DFT (r2SCAN) predicts that SrCo$_{3}$Ge$_{2}$ (strontium cobalt germanide) [#194] has an average QTAIM charge of Sr of 1.34 e, an average QTAIM charge of Co of -0.05 e and an average QTAIM charge of Ge of -0.59 e.